hydrogenated amorphous silicon, with 10% H (modelled as H12Si108), reaction Si-Si + H2S → Si-SH + H-Si of one molecule with one Si-Si bond, at one 2.45 Å bond picked for a low product, with the attacked Si bonded to 1 H and 3 Si, and the leaving Si to 4 Si at angles of 109°, 119° and 122° to the bond | transition-state theory on r²SCAN+rVV10 (remark: not checked against measurements; a learned potential made the glass; other bonds change too; some cells of the glass have a lower form; may be several orders of magnitude too high; no tunnelling or back reaction) | lg r at 25 °C (reaction frequency r per bond in s⁻¹, gas uptake equilibrated at 1 bar) -14.8